DFT results

formula, symmetry, method, remark, ΔH_mix relative to Fe2Si8As3P5 (P1) and Fe2Ge8As3P5 (P1) [meV per atom]
ordered FeSi0.5Ge3.5As1.5P2.5, "P1, #1", HSE, doubtful: it includes the strain energy of another functional's geometry, 7.312